Relaxed structures from a DFT study of interstitial C near the interface of SiO2 on 4H-SiC(1-100)

They can include metastable forms and reference structures, such as a clean host or a free molecule. Learned potentials proposed many of the starting structures, and made any amorphous part.

A periodic cell (C81H4O69Si112, charge +2), relaxed in r2SCAN:
266
Lattice="12.3112 0 0 0 10.0772 0 -0.1149 0.7693 25.09" pbc="T T T"
C 7.721 7.079 0.137
C 4.607 7.182 0.133
Si 4.421 5.279 0.158
C 1.505 7.16 0.227
H 3.047 10.018 0.171
Si 10.961 5.17 0.271
Si 1.501 5.277 0.327
C 8.684 4.625 0.354
C 10.748 7.006 0.351
C 6.014 4.565 0.986
Si 6.1 2.672 1.108
Si 3.039 2.753 1.121
Si 3.063 7.757 1.129
Si 6.13 7.782 1.07
C 6.179 9.652 1.144
Si 0.025 2.596 1.175
C 0.028 4.493 1.224
C 3.017 4.649 1.21
Si -0.002 7.745 1.179
Si 9.211 7.696 1.206
C 3.06 9.619 1.195
C 9.204 9.599 1.179
C 12.259 9.611 1.191
Si 9.252 2.471 1.3
C 9.415 4.431 1.367
Si 4.604 0.193 2.028
C 1.556 2.06 2.047
C 4.576 2.091 1.997
Si 7.671 0.148 2.097
Si 10.758 0.112 2.117
Si 1.524 0.169 2.058
C 10.805 2.018 2.124
C 7.649 2.07 2.07
C 6.17 7.109 2.843
Si 6.133 5.22 2.85
C -0.005 7.082 2.939
C 3.075 7.124 2.913
Si 0.012 5.189 3.001
Si 3.067 5.238 2.971
C 9.234 7.077 2.962
Si 9.269 5.226 3.137
Si 1.544 2.686 3.841
Si 4.599 2.696 3.805
C 4.625 4.588 3.792
C 7.673 4.57 3.786
Si 1.54 7.732 3.839
Si 4.616 7.742 3.796
Si 7.675 7.722 3.831
C 1.524 9.616 3.829
C 4.618 9.628 3.802
C 7.69 9.605 3.847
Si 7.676 2.677 3.854
Si 10.783 2.666 3.896
C 1.545 4.577 3.864
C 10.796 4.56 3.898
Si 10.789 7.715 3.866
C 10.76 9.593 3.871
Si 0.002 0.162 4.75
Si 3.073 0.17 4.715
Si 6.142 0.17 4.724
C 0.009 2.058 4.737
C 3.077 2.067 4.705
C 6.137 2.065 4.695
C 9.223 2.058 4.731
Si 9.225 0.158 4.756
Si 1.537 5.212 5.649
Si 4.617 5.215 5.592
Si 7.679 5.215 5.621
C 1.534 7.105 5.613
C 4.621 7.111 5.571
C 7.689 7.102 5.593
C 10.773 7.096 5.626
Si 10.784 5.209 5.674
Si -0.003 2.689 6.521
Si 3.071 2.692 6.491
Si 6.147 2.687 6.48
Si 9.23 2.688 6.523
C -0.002 4.579 6.536
C 3.086 4.582 6.501
C 6.144 4.575 6.469
C 9.226 4.579 6.498
Si -0.002 7.73 6.53
Si 3.081 7.73 6.499
Si 6.151 7.734 6.491
Si 9.23 7.73 6.514
C -0.007 9.615 6.511
C 3.071 9.618 6.484
C 6.153 9.619 6.485
C 9.233 9.616 6.513
C 4.614 2.065 7.339
C 1.528 2.066 7.374
C 7.684 2.067 7.367
C 10.773 2.075 7.41
Si 1.533 10.249 7.397
Si 4.611 10.247 7.373
Si 7.69 10.25 7.393
Si 10.772 10.253 7.417
C 6.165 7.106 8.249
Si -0.02 5.215 8.322
Si 3.081 5.213 8.302
Si 6.144 5.214 8.256
Si 9.227 5.218 8.296
C -0.015 7.107 8.303
C 3.083 7.107 8.275
C 9.231 7.109 8.278
Si 4.616 2.695 9.103
Si 7.683 2.697 9.149
C 7.675 4.585 9.114
C 4.618 9.606 9.131
Si 1.514 2.688 9.153
Si 10.772 2.704 9.212
C 1.52 4.578 9.167
C 4.631 4.583 9.178
C 10.748 4.596 9.228
Si 1.538 7.735 9.174
Si 4.642 7.723 9.159
Si 7.694 7.739 9.17
Si 10.751 7.74 9.205
C 1.525 9.62 9.165
C 7.699 9.624 9.155
C 10.774 9.628 9.184
C 3.078 2.038 9.93
C 6.13 2.062 9.977
C 9.216 2.072 10.037
Si 3.084 10.219 10.027
Si 6.147 10.255 10.015
C 0.007 2.09 10.119
Si -0.003 10.263 10.097
Si 9.235 10.266 10.065
Si 1.51 5.229 10.94
Si 7.663 5.229 10.871
C 1.54 7.119 10.944
C 4.682 7.106 10.937
C 7.699 7.126 10.945
Si 4.669 5.213 11.005
Si 10.738 5.252 11.044
C 10.731 7.144 11.005
Si 3.06 2.694 11.634
Si 6.085 2.67 11.739
Si 9.228 2.682 11.818
C 3.058 4.582 11.762
C 9.139 4.558 11.797
Si 3.131 7.692 11.793
Si -0.01 7.76 11.825
Si 6.19 7.794 11.842
C 3.094 9.562 11.803
C 6.155 9.668 11.776
C 9.237 9.688 11.847
Si 0.006 2.751 11.944
C 6.224 4.543 11.877
C -0.021 4.645 11.934
Si 9.193 7.811 11.89
C -0.004 9.622 11.881
C 4.535 2.081 12.612
C 1.631 2.046 12.658
C 7.623 2.11 12.651
C 10.755 2.084 12.726
Si 1.581 10.22 12.687
Si 4.609 10.268 12.674
Si 7.666 10.322 12.691
Si 10.779 10.29 12.795
O 8.71 4.938 13.166
O 3.306 6.921 13.244
O -0.051 7.1 13.324
Si 3.011 5.33 13.474
O 6.394 7.475 13.464
O 8.987 7.551 13.517
Si 7.168 4.443 13.555
Si 0.101 5.501 13.623
H 10.688 2.468 13.754
O 7.322 2.827 13.904
O 2.138 2.512 13.96
Si 3.782 2.766 14.15
H 4.639 9.804 14.075
O 1.58 5.242 14.209
O 1.712 9.703 14.207
O 7.622 9.705 14.199
O 4.025 4.395 14.342
Si 7.663 8.075 14.341
O 10.834 9.827 14.36
O 11.38 5.061 14.776
O 6.663 5.116 14.899
O 4.207 2.079 15.521
O 2.784 7.76 15.74
Si 1.747 9.011 15.66
O 7.64 7.795 15.931
Si 11.184 9.423 15.893
O 0.228 8.529 15.974
Si 11.299 4.697 16.349
Si 6.086 5.181 16.408
O 10.961 3.118 16.478
O 5.055 6.433 16.456
O 9.941 8.692 16.583
O 2.263 10.145 16.709
O 11.492 0.632 16.802
Si 3.964 7.544 16.84
Si 4.173 2.856 16.944
O 5.456 3.811 16.993
O 10.08 5.509 17.012
O 2.917 3.868 17.096
O 0.409 4.95 17.125
O 4.586 9.045 17.141
Si 8.495 8.377 17.216
O 7.372 5.311 17.334
Si 11.651 2.05 17.477
O 0.884 2.446 17.735
Si 3.535 10.183 17.719
Si 1.49 3.947 17.825
O 7.753 9.68 17.898
O 4.134 1.595 17.969
Si 8.793 5.593 17.985
O 3.205 7.105 18.214
O 8.684 7.195 18.342
O 10.97 2.135 18.94
O 8.956 4.433 19.131
O 3.043 9.624 19.166
O 1.744 4.363 19.371
Si 7.967 10.289 19.41
Si 3.232 8.054 19.525
O 9.522 9.836 19.614
O 7.855 1.869 19.664
O 4.71 7.885 20.149
Si 8.526 3.3 20.23
O 11.627 8.175 20.358
O 6.911 9.479 20.399
Si 11.197 2.175 20.538
O 2.01 7.606 20.459
Si 10.601 9.395 20.72
Si 1.125 4.344 20.853
O 6.976 6.841 20.931
Si 6.06 8.193 20.948
O 0.118 3.092 21.027
O 11.44 0.66 21.087
O 9.815 2.818 21.101
O 0.309 5.741 21.081
Si 0.545 7.346 21.058
O 7.663 4.241 21.301
O 2.353 4.13 21.937
Si 7.606 5.735 21.919
O 9.598 8.929 21.909
O 9.036 6.373 22.474
O 5.546 8.337 22.493
O 0.586 7.884 22.582
Si 9.308 7.878 23.045
O 2.951 8.921 23.082
O 6.717 5.697 23.311
Si 2.66 4.473 23.473
Si 1.421 8.767 23.615
Si 4.494 8.908 23.56
O 3.965 5.446 23.748
O 0.807 10.29 23.691
O 4.973 10.476 23.724
O 7.662 0.911 23.843
O 10.519 0.806 23.889
O 1.368 5.359 23.944
O 7.99 8.367 23.925
H 10.744 5.41 23.999
O 10.607 8.049 24.015
Si 6.18 1.105 24.527
Si 12.009 1.007 24.557
Si 9.093 1.139 24.581
O 2.846 3.242 24.566
O 5.985 2.72 24.72
O -0.095 2.63 24.778
O 9.147 2.772 24.845
Si 7.028 6.076 24.828

A periodic cell (C81H4O69Si112, charge +2), relaxed in r2SCAN:
266
Lattice="12.3112 0 0 0 10.0772 0 -0.1149 0.7693 25.09" pbc="T T T"
Si 11.024 5.224 0.041
C 4.618 7.179 0.134
Si 4.487 5.268 0.153
C 7.74 7.095 0.16
C 1.517 7.166 0.225
H 3.056 10.022 0.167
C 9.112 4.796 0.284
Si 1.525 5.279 0.318
C 10.758 7.048 0.305
C 6.089 4.567 0.994
Si 6.107 2.675 1.115
Si 3.045 2.761 1.114
Si 3.076 7.758 1.125
Si 6.138 7.777 1.07
C 6.181 9.649 1.147
Si 0.014 2.619 1.155
C 12.289 4.519 1.161
C 3.045 4.655 1.196
Si 9.223 7.709 1.204
Si 0.012 7.755 1.168
C 3.064 9.624 1.192
C 9.211 9.612 1.18
C 12.261 9.62 1.18
Si 9.233 2.448 1.331
C 9.24 4.343 1.478
Si 1.525 0.18 2.048
Si 4.606 0.197 2.027
C 1.548 2.076 2.032
C 4.577 2.096 1.997
Si 7.669 0.136 2.102
Si 10.765 0.118 2.115
C 10.807 2.023 2.122
C 7.63 2.056 2.096
C 6.168 7.109 2.848
Si 6.135 5.217 2.859
C -0.012 7.089 2.924
C 3.074 7.127 2.91
Si -0.012 5.196 2.958
Si 3.067 5.24 2.958
C 9.231 7.074 2.959
Si 9.237 5.223 3.166
Si 1.537 2.693 3.829
Si 4.592 2.699 3.804
C 1.527 4.584 3.836
C 4.618 4.59 3.791
C 7.648 4.568 3.825
Si 1.537 7.735 3.829
Si 4.614 7.743 3.796
Si 7.671 7.721 3.832
C 1.52 9.622 3.82
C 4.615 9.63 3.801
Si 7.664 2.675 3.873
Si 10.78 2.667 3.893
C 10.79 4.56 3.886
Si 10.784 7.717 3.86
C 7.687 9.604 3.853
C 10.758 9.595 3.867
Si 0 0.164 4.746
Si 3.068 0.173 4.711
Si 6.135 0.17 4.727
C 0.005 2.061 4.733
C 3.067 2.071 4.7
C 6.125 2.064 4.704
C 9.22 2.06 4.733
Si 9.223 0.159 4.756
Si 1.526 5.215 5.63
Si 4.609 5.217 5.59
Si 7.666 5.218 5.64
C 1.527 7.109 5.604
C 4.616 7.113 5.572
C 7.684 7.104 5.597
C 10.768 7.1 5.621
Si 10.778 5.214 5.67
Si -0.009 2.691 6.518
Si 3.062 2.694 6.487
Si 6.137 2.689 6.486
Si 9.226 2.69 6.525
C -0.008 4.581 6.527
C 3.074 4.585 6.492
C 6.131 4.577 6.479
C 9.222 4.582 6.5
Si -0.007 7.733 6.525
Si 3.075 7.732 6.494
Si 6.145 7.736 6.492
Si 9.226 7.733 6.514
C -0.011 9.618 6.508
C 3.065 9.62 6.481
C 6.147 9.621 6.487
C 9.229 9.618 6.513
C 4.603 2.067 7.339
C 1.522 2.068 7.372
C 7.679 2.069 7.368
C 10.769 2.077 7.41
Si 4.604 10.249 7.373
Si 1.528 10.252 7.395
Si 7.685 10.252 7.393
Si 10.769 10.255 7.417
Si -0.026 5.218 8.317
Si 3.072 5.215 8.296
Si 6.134 5.217 8.261
Si 9.223 5.22 8.297
C -0.02 7.11 8.299
C 3.077 7.109 8.272
C 6.159 7.107 8.251
C 9.226 7.112 8.278
Si 4.608 2.696 9.103
Si 7.677 2.7 9.149
C 7.669 4.587 9.114
C 4.611 9.608 9.13
Si 1.507 2.69 9.152
Si 10.768 2.706 9.212
C 1.513 4.58 9.163
C 4.621 4.585 9.178
C 10.744 4.597 9.227
Si 1.532 7.737 9.172
Si 4.635 7.724 9.158
Si 7.689 7.741 9.17
Si 10.747 7.742 9.204
C 1.519 9.622 9.164
C 7.694 9.626 9.155
C 10.77 9.63 9.184
C 3.07 2.04 9.93
C 6.123 2.064 9.976
C 9.211 2.074 10.037
Si 3.077 10.221 10.027
Si 6.141 10.257 10.014
C 0.002 2.091 10.119
Si -0.008 10.265 10.098
Si 9.23 10.268 10.065
Si 1.503 5.231 10.938
Si 7.658 5.23 10.871
C 1.535 7.121 10.942
C 4.676 7.107 10.936
C 7.694 7.128 10.945
Si 4.661 5.215 11.004
Si 10.733 5.254 11.044
C 10.726 7.146 11.004
Si 3.053 2.695 11.634
Si 6.079 2.671 11.738
Si 9.223 2.683 11.818
C 3.05 4.583 11.761
C 9.133 4.559 11.796
Si 3.124 7.694 11.792
Si -0.015 7.762 11.824
Si 6.184 7.796 11.842
C 3.088 9.564 11.803
C 6.149 9.669 11.775
C 9.232 9.69 11.847
Si 0.001 2.753 11.946
C 6.218 4.545 11.875
C -0.026 4.647 11.935
Si 9.188 7.813 11.89
C -0.009 9.623 11.882
C 4.529 2.083 12.611
C 1.625 2.046 12.66
C 7.617 2.111 12.65
C 10.75 2.086 12.727
Si 1.577 10.22 12.69
Si 4.603 10.27 12.673
Si 7.66 10.323 12.691
Si 10.774 10.291 12.798
O 8.704 4.939 13.165
O 3.3 6.922 13.243
O -0.054 7.103 13.322
Si 3.005 5.332 13.473
O 6.389 7.478 13.464
O 8.982 7.552 13.516
Si 7.162 4.445 13.553
Si 0.096 5.504 13.623
H 10.682 2.471 13.755
O 7.315 2.829 13.902
O 2.134 2.514 13.962
Si 3.777 2.768 14.149
H 4.635 9.806 14.075
O 1.575 5.243 14.209
O 1.711 9.702 14.21
O 7.617 9.706 14.199
O 4.02 4.397 14.34
Si 7.659 8.076 14.341
O 10.831 9.827 14.363
O 11.375 5.069 14.778
O 6.654 5.12 14.895
O 4.207 2.079 15.518
O 2.784 7.756 15.742
Si 1.747 9.008 15.662
O 7.639 7.794 15.931
Si 11.182 9.421 15.896
O 0.227 8.527 15.975
Si 11.305 4.698 16.35
Si 6.089 5.179 16.408
O 10.972 3.117 16.47
O 5.056 6.43 16.467
O 9.94 8.689 16.586
O 2.263 10.139 16.714
O 11.493 0.63 16.805
Si 3.964 7.542 16.843
Si 4.178 2.856 16.942
O 5.464 3.805 16.991
O 10.09 5.507 17.025
O 2.928 3.874 17.092
O 0.417 4.951 17.122
O 4.588 9.043 17.14
Si 8.493 8.372 17.219
O 7.383 5.302 17.322
Si 11.664 2.052 17.47
O 0.9 2.445 17.72
Si 3.538 10.181 17.72
Si 1.499 3.948 17.82
O 7.749 9.674 17.902
O 4.137 1.594 17.966
Si 8.796 5.584 17.989
O 3.203 7.108 18.218
O 8.679 7.187 18.346
O 10.994 2.152 18.937
O 8.954 4.421 19.132
O 3.056 9.626 19.171
O 1.755 4.362 19.366
Si 7.979 10.274 19.416
Si 3.239 8.054 19.531
O 9.544 9.834 19.586
O 7.87 1.854 19.687
O 4.719 7.876 20.147
Si 8.548 3.29 20.242
O 11.617 8.162 20.383
O 6.937 9.443 20.406
Si 11.228 2.178 20.533
O 2.01 7.617 20.464
Si 10.608 9.405 20.712
Si 1.154 4.343 20.856
O 0.15 3.089 21.035
O 6.953 6.799 20.984
Si 6.065 8.17 20.961
O 11.47 0.658 21.066
O 9.846 2.814 21.101
O 0.331 5.735 21.09
Si 0.55 7.343 21.069
O 7.712 4.234 21.329
O 2.394 4.134 21.929
O 9.574 9.006 21.901
Si 7.669 5.727 21.952
O 9.101 6.433 22.407
O 5.542 8.33 22.497
O 0.592 7.878 22.595
Si 9.293 7.934 23.021
O 2.957 8.929 23.085
O 6.893 5.641 23.41
Si 2.715 4.476 23.465
Si 1.429 8.774 23.616
Si 4.5 8.907 23.567
O 4.042 5.419 23.744
H 11.101 5.571 23.739
O 0.803 10.294 23.684
O 4.979 10.476 23.725
O 7.665 0.912 23.845
O 10.516 0.848 23.881
O 1.435 5.383 23.925
O 7.968 8.351 23.918
O 10.592 8.159 23.991
Si 12.009 1.021 24.546
Si 6.183 1.105 24.531
Si 9.091 1.159 24.582
O 2.863 3.242 24.56
O 5.99 2.718 24.73
O -0.094 2.644 24.763
O 9.118 2.791 24.864
Si 7.215 6.048 24.925

A periodic cell (C81H4O69Si112, charge +4), relaxed in r2SCAN:
266
Lattice="12.3112 0 0 0 10.0772 0 -0.1149 0.7693 25.09" pbc="T T T"
Si 7.618 5.258 0.093
Si 4.501 5.375 0.091
C 7.773 7.161 0.146
C 4.61 7.282 0.117
H 3.035 0.005 0.153
C 1.498 7.237 0.202
Si 10.799 5.232 0.252
Si 1.487 5.347 0.271
C 10.75 7.125 0.316
Si 6.013 2.832 1.002
C 6.05 4.692 0.964
C 9.19 4.651 1.022
Si 6.164 7.873 1.006
Si 0.001 2.707 1.124
Si 3.02 2.845 1.077
Si 9.271 2.831 1.116
C 12.304 4.591 1.141
C 3.042 4.735 1.149
Si 3.055 7.821 1.096
C 6.183 9.777 1.142
Si 12.303 7.823 1.151
Si 9.216 7.853 1.163
C 3.048 9.687 1.18
C 12.243 9.697 1.172
C 9.186 9.761 1.17
Si 1.506 0.244 2.022
Si 4.587 0.266 1.997
C 1.536 2.137 2.011
C 10.733 2.135 2.048
C 4.568 2.164 1.971
C 7.609 2.421 2.021
Si 10.743 0.239 2.074
Si 7.67 0.26 2.08
Si 6.048 5.345 2.745
Si 9.245 5.319 2.786
C 6.145 7.222 2.814
Si 12.293 5.228 2.913
Si 3.042 5.284 2.912
C 12.296 7.123 2.907
C 3.053 7.167 2.888
C 9.217 7.193 2.913
C 7.652 3.32 3.174
C 7.627 4.68 3.58
Si 1.526 2.739 3.796
Si 4.577 2.741 3.769
Si 10.762 2.724 3.818
C 1.515 4.622 3.82
C 4.616 4.637 3.767
C 10.703 4.617 3.78
Si 10.786 7.742 3.817
Si 1.52 7.769 3.805
Si 4.577 7.776 3.762
Si 7.666 7.766 3.797
C 10.783 9.614 3.825
C 1.51 9.661 3.804
C 4.568 9.65 3.777
C 7.681 9.752 3.893
Si 7.701 1.916 4.171
Si -0.002 0.202 4.718
Si 3.039 0.209 4.694
C -0.014 2.103 4.693
C 3.058 2.108 4.681
C 9.358 1.941 4.839
C 6.015 1.97 4.785
Si 6.013 10.178 4.781
Si 9.342 10.154 4.816
Si 7.665 5.188 5.529
Si 1.511 5.238 5.599
Si 4.59 5.236 5.558
Si 10.743 5.226 5.573
C 1.516 7.131 5.59
C 4.601 7.129 5.551
C 7.671 7.099 5.552
C 10.753 7.113 5.589
C 6.129 4.573 6.43
C 9.207 4.568 6.449
Si -0.022 2.708 6.481
Si 3.048 2.712 6.467
Si 6.111 2.691 6.512
C 3.06 4.601 6.478
C 12.269 4.595 6.481
Si -0.023 7.742 6.495
Si 3.06 7.746 6.475
Si 6.131 7.706 6.478
Si 9.218 7.696 6.497
C -0.022 9.633 6.492
C 3.053 9.637 6.473
C 6.128 9.585 6.52
Si 9.245 2.684 6.554
C 9.228 9.571 6.55
C 1.506 2.079 7.355
C 4.58 2.071 7.355
C 7.673 2.056 7.366
C 10.778 2.07 7.428
Si 4.58 10.249 7.384
Si 7.678 10.232 7.393
Si 10.774 10.243 7.425
Si 1.514 10.261 7.382
Si 6.126 5.209 8.228
C 6.149 7.093 8.243
Si 3.056 5.223 8.272
Si 9.205 5.207 8.256
Si 12.27 5.222 8.27
C -0.035 7.111 8.28
C 3.066 7.116 8.262
C 9.211 7.089 8.267
Si 1.496 2.692 9.131
Si 4.582 2.702 9.103
Si 7.666 2.692 9.14
C 1.49 4.58 9.145
C 7.659 4.573 9.101
Si 4.623 7.723 9.15
C 4.601 9.607 9.142
Si 10.783 2.696 9.201
C 4.611 4.588 9.165
C 10.726 4.582 9.21
Si 1.517 7.736 9.156
Si 7.679 7.729 9.156
Si 10.735 7.724 9.187
C 1.509 9.623 9.159
C 7.686 9.619 9.161
C 10.768 9.614 9.194
C 3.05 2.04 9.938
C 6.113 2.062 9.973
C 9.207 2.062 10.035
Si 3.061 10.22 10.034
Si 6.133 10.255 10.017
C -0.002 2.08 10.13
Si -0.009 10.25 10.106
Si 9.233 10.245 10.065
Si 7.63 5.236 10.843
Si 1.486 5.229 10.918
C 1.519 7.116 10.931
C 4.668 7.116 10.937
C 7.681 7.124 10.939
Si 4.631 5.227 10.986
Si 10.744 5.234 11.01
C 10.707 7.119 10.995
Si 3.033 2.704 11.634
Si 6.041 2.686 11.709
Si 9.27 2.651 11.78
C 9.076 4.538 11.827
C 3.03 4.586 11.754
Si -0.024 7.741 11.825
Si 3.106 7.694 11.792
C 3.081 9.566 11.81
C 6.148 9.685 11.788
Si 0 2.74 11.937
C -0.049 4.625 11.936
C 6.2 4.55 11.872
Si 6.178 7.794 11.854
Si 9.179 7.791 11.893
C -0.013 9.604 11.891
C 9.235 9.672 11.852
C 4.516 2.089 12.613
C 1.625 2.027 12.695
C 7.576 2.114 12.684
C 10.736 2.052 12.746
Si 1.567 10.19 12.73
Si 4.592 10.273 12.69
Si 7.684 10.29 12.714
Si 10.784 10.249 12.831
O 8.712 4.888 13.166
O 3.279 6.924 13.239
O 12.237 7.085 13.317
Si 7.114 4.491 13.543
Si 2.984 5.338 13.476
O 6.393 7.463 13.467
O 8.967 7.507 13.511
Si 0.068 5.492 13.643
H 10.667 2.459 13.767
O 7.415 2.843 13.856
O 2.123 2.494 13.974
H 4.634 9.816 14.092
Si 3.767 2.776 14.17
O 1.553 5.22 14.196
O 1.722 9.67 14.237
O 7.634 9.681 14.212
O 4.009 4.402 14.322
Si 7.662 8.047 14.374
O 10.828 9.79 14.381
O 11.341 5.059 14.781
O 6.628 5.087 14.902
O 4.245 2.078 15.507
Si 1.755 8.969 15.704
O 2.79 7.715 15.759
Si 11.185 9.388 15.933
O 7.643 7.771 15.951
O 0.228 8.492 15.98
O 10.992 3.089 16.441
Si 11.312 4.675 16.366
Si 6.1 5.158 16.45
O 5.074 6.406 16.473
O 9.935 8.654 16.598
O 11.504 0.61 16.808
O 2.273 10.095 16.753
Si 3.98 7.517 16.864
Si 4.196 2.831 16.958
O 5.485 3.777 17.008
O 2.945 3.849 17.061
O 0.445 4.931 17.082
O 10.118 5.475 17.076
O 4.609 9.02 17.118
O 7.434 5.266 17.289
Si 8.495 8.345 17.264
Si 11.681 2.038 17.469
O 0.921 2.428 17.694
Si 3.569 10.142 17.746
Si 1.519 3.932 17.805
O 7.754 9.647 17.935
O 4.154 1.563 17.959
Si 8.814 5.546 18.033
O 3.243 7.086 18.243
O 8.672 7.15 18.374
O 11.014 2.172 18.926
O 8.931 4.384 19.169
O 3.144 9.587 19.206
O 1.78 4.366 19.337
Si 8.015 10.239 19.46
Si 3.313 8.012 19.574
O 9.593 9.82 19.561
O 7.892 1.814 19.755
O 4.8 7.799 20.165
Si 8.573 3.256 20.307
O 11.679 8.167 20.319
O 7.015 9.36 20.448
Si 11.278 2.178 20.523
O 2.079 7.596 20.505
Si 10.676 9.405 20.68
Si 1.182 4.36 20.833
O 11.548 0.654 21.021
O 0.196 3.095 21.013
Si 6.116 8.115 21.03
O 9.898 2.782 21.12
O 0.355 5.747 21.062
Si 0.585 7.351 21.051
O 6.954 6.729 21.202
O 7.791 4.202 21.425
O 2.429 4.177 21.9
O 9.664 9.037 21.893
Si 7.802 5.681 22.098
O 9.239 6.465 22.362
O 5.533 8.406 22.522
O 0.578 7.927 22.566
Si 9.369 7.955 23.001
O 2.933 9.007 23.068
Si 2.731 4.553 23.427
Si 4.471 8.995 23.549
Si 1.401 8.837 23.584
O 4.067 5.496 23.698
O 7.281 5.529 23.657
O 0.778 10.356 23.665
O 4.944 10.565 23.729
O 7.64 0.964 23.83
O 10.493 0.923 23.881
O 1.446 5.455 23.88
H 10.786 5.591 23.937
O 8.015 8.35 23.883
O 10.626 8.236 24.019
Si 11.994 1.091 24.526
Si 6.162 1.201 24.492
Si 9.066 1.272 24.546
O 2.876 3.318 24.534
O -0.099 2.712 24.746
O 5.953 2.815 24.667
O 9.056 2.897 24.763
